Calculated properties

Task: estimate the PBEsol ΔSCF on r²SCAN+rVV10 geometries result for a C atom (in C2H5Zn; bonded to 3 H and C) of the adsorbed product of the step O-H* + ZnEt2 → O-ZnEt* + C2H6 on GaN(0001) with 0.75 ML OH and 0.25 ML H2O together capping every top Ga atom (adsorption density 0.95 nm⁻²) (remark: its lab check passed, but had no case like this; the slab has an unscreened polarization field; the surface is metastable, as it has a lower form; the slab's own field lowers the top's lines by roughly 0.2 eV against the substrate's; the product may have lower forms).
Answer: BE(C 1s) relative to E_vac of the surface prior to adsorption (single-line experimental calibration) 289.10 eV

Q: What does DD-RSH-CAM give for an Au-on-In substitution in monoclinic ordered In0.125Al0.875N [No. 8] (ordered phase of the alloy) (remark: a charge may not be stable)?
A: The highest thermodynamically stable charge state is 2 e.

Q: What does HSE06 give for a defect pair of a N-on-O substitution and a Sc-on-Hf substitution in monoclinic hafnium oxide (charge -1, spin 1/2, on the O site with 4 Hf at a mean 2.20 Å, about C1 symmetry, nucleus: Hf with 6 O at 2.03 to 2.29 Å and 1 N at 2.13 Å, 2.13 Å from the atom with the most spin) (remark: this charge is never the stable one; the isotropic part lacks core polarization)?
A: The hafnium-177 hyperfine interaction tensor eigenvalue closest to zero is -14.4 MHz, the ¹⁷⁷Hf A-tensor eigenvalue of intermediate magnitude is -16.4 MHz and the ¹⁷⁷Hf principal hyperfine coupling constant (largest in magnitude) is -18.1 MHz.

Task: estimate the r2SCAN result for a defect pair of a N-on-O substitution and the O vacancy in tetragonal germanium dioxide (C1 geometry, q = -1).
Answer: average distance between the defect N atom and 3 neighboring Ge atoms 1.830 Å and total magnetic moment (spin contribution) 0 Bohr magnetons

Task: estimate the LAK result for Mg on Al's site in a stack of amorphous Al2O3 between TiN(001) electrodes with 5.2 more O per nm² (2.4 Å from the electrode's outer plane at interface 1, at a site bonded to 1 N + 5 O, 8.6×10¹³ per cm²) (remark: one site in one model).
Answer: Bader electron transfer from the defect to the electrode -0.40 and magnesium Bader charge 1.76 e

Q: What does LC-ωPBE-D3(BJ)/SMD//B3LYP-D4 give for Si–N bond cleavage by aqueous H2F3⁻ in the silicon nitride cluster model Si(NH2)(OH)2-NHSiH3 (3 added explicit waters, c(etchant) = 1 mol/L, along the associative path) (remark: this method missed its lab check; the change with temperature is unreliable; probably overstates the barrier, as another protonated group would leave first; ωB97M-V's Si-N barriers are far below those from measured etch rates)?
A: The per-bond log10 TST rate (rate in s⁻¹) for 1 M etchant at T = 80 °C is 7.0.

Task: estimate the r²SCAN molecular dynamics result for a primary knock-on arsenic atom in ordered In0.5Ga0.5As (CuAu-ordered zinc blende, struck atom bonded to 2 Ga and 2 In, 144-atom supercell at 0 K, kick about 3° off [1-1-1] and 66° off the nearest bond, aimed 2.3 Å wide of the As atom 3.7 Å ahead, single trajectory following a 10.9 eV recoil).
Answer: number of As lattice sites left unoccupied 1, number of Ga lattice sites left unoccupied 0.00, number of In lattice sites left unoccupied 0.00, number of surviving interstitials, off-site atoms and antisites 3, number of same-species replacements 0.00 and final PKA displacement 5.2 Å

Task: estimate the rev-vdW-DF2 result for the surface step NH3* + Cl* → NH2* + HCl* on an Rh(211) slab carrying 5.6 preadsorbed Cl atoms per nm² (surface cell area 1.07 nm²) (remark: this method missed its lab check on clean surfaces' barriers; the layer rearranges into a higher form than its reference, and a lower one may exist; the clean surface's value is doubtful).
Answer: coverage-induced shift of the transition-state energy from its clean-surface value, both relative to the gas phase 0.54 eV